Simulation summary

formula	space group	method	remark	result
Co₄RhPd	#216	r²SCAN + SOC	-	local orbital moment on Co for spin quantisation along the a axis 0.066 μ_B; local orbital moment on Rh for spin quantisation along the a axis 0.059 μ_B; local orbital moment on Pd for spin quantisation along the a axis 0.024 μ_B
CrRu₅	#8	r2SCAN	metallic, and in good metals electrons carry most of the heat	Pugh's ductility index (B/G) 1.60; longitudinal sound velocity 6.69 km/s; transverse sound velocity 3.91 km/s; average sound velocity 4.34 km/s; characteristic Debye temperature Θ 544 K; κ_L,min 1.4 W m-1 K-1
Ca3Cu3Ag	C2/m	r2SCAN	-	first-neighbor distance r(Cu–Cu) 2.41 Å; NN Cu–Ag separation 2.60 Å; NN Ca–Cu separation 3.00 Å
Zr₆InAl	#123	r2SCAN	-	bare intraband plasma frequency ħω_p 3.38 eV; minimum unscreened ħω_p over polarizations 3.29 eV; lowest plasmon excitation energy 15.85 eV; solar-weighted absorptance of an optically thick sample 38 %; T_lum (film thickness 10 nm) 20 %; energy width ΔE of the hyperbolic window 0.00 eV
Co₃Zn₅	#65	r2SCAN	-	450 nm reflectance 48 %; 550 nm reflectance 46 %; 633 nm reflectance 45 %; 650 nm reflectance 45 %
SmNiGa₄	#63	r2SCAN	-	mean Bader atomic volume of samarium 18.4 Å3; mean Bader atomic volume of nickel 14.6 Å3; mean Bader atomic volume of gallium 17.6 Å3
SrHfCu4Al2	P-6m2	r2SCAN	-	saturation magnetization 0.037 T; Fermi-level spin polarization 4 %
C₉H₄S₄	#15	r²SCAN+rVV10	-	per-atom electron population of the occupied C(2p) states 3.1; per-atom electron population of the occupied H(1s) states 0.7; DOS-weighted average of E − E_VBM over occupied H 1s states -6.03 eV; per-atom electron population of the occupied S(3p) states 4.0; DOS-weighted average of E − E_VBM over occupied S 3p states -3.71 eV